crystal  space group  case  functional  remark  E_form of the lowest-energy stoichiometric antisite pair [eV]
Fe12Tc  R-3, No. 148  -  r2SCAN meta-GGA  -  -0.03
SnCdAg2S4  I-42m, No. 121  -  r2SCAN meta-GGA  -  0.21
PdTa2S6  C2/m, No. 12  -  r2SCAN+rVV10  -  3.03
AgHf2N  P63/mmc, No. 194  elements: metals  r2SCAN meta-GGA  -  2.81
NiCo2S4  Fd-3m  -  r2SCAN meta-GGA  -  0.26
Ru3CoLu2  R-3m, No. 166  -  r2SCAN meta-GGA  -  0.00
GaMn3C  Pm-3m, No. 221  -  r2SCAN meta-GGA  -  1.81
ZrSiPo  P4/nmm, No. 129  -  r2SCAN meta-GGA  -  2.75
Ag2MgSiS4  Pc  elements: metals  r2SCAN+rVV10  -  0.33
Zr3MgO  Cmcm, No. 63  -  r2SCAN meta-GGA  -  0.79
LiSrP  P63/mmc  elements: metals  r2SCAN meta-GGA  -  1.79
Gd2SrO4  Pnma, No. 62  -  r2SCAN meta-GGA  -  1.03
HP-SnPtLa  -  -  r2SCAN meta-GGA  -  1.66
TiFe6Ge6  P6/mmm  -  r2SCAN meta-GGA  -  1.90
Zn4CdSe5  I-4m2, No. 119  -  r2SCAN+rVV10  -  0.01
ZrCu4Te4  P-43m, No. 215  elements: metals  r2SCAN meta-GGA  another defect is cheaper  2.05
Mg3Fe4V6O24  P-1  elements: metals  r2SCAN meta-GGA  -  -0.01
ZnCuAgGeTe4  I-4, No. 82  elements: metals  r2SCAN+rVV10  -  0.13
CaAl2C2  P-3m1  -  r2SCAN meta-GGA  -  5.55
TlLa3O  Pm-3m, No. 221  -  r2SCAN+rVV10  -  3.64
Sc2CaTe4  P2/m, No. 10  -  r2SCAN+rVV10  -  0.73
Sn2Ni4Li3  P-3m1, No. 164  -  r2SCAN meta-GGA  -  0.09
Sc3AsTe3  P21/m  -  r2SCAN meta-GGA  another defect is cheaper  0.80
Bi3Pt2Ca3  Cmcm, No. 63  -  r2SCAN+rVV10  -  1.38
MnScGe  P-62m, No. 189  -  r2SCAN meta-GGA  -  1.52
AgHoBaS3  C2/m, No. 12  -  HSE06 hybrid DFT  -  1.16
Y2PbTe4  P2/m, No. 10  -  r2SCAN+rVV10  -  0.16
Au3LaSi2  C2/m, No. 12  -  r2SCAN+rVV10  -  0.79
LaSc3Te6  P21/m  -  r2SCAN meta-GGA  -  0.80
Zr3Te  I-4, No. 82  -  r2SCAN meta-GGA  -  2.13
MgCu2GeSe4  I-42m, No. 121  -  r2SCAN meta-GGA  -  0.25
Sn3Hf5  P63/mcm, No. 193  -  r2SCAN meta-GGA  -  3.06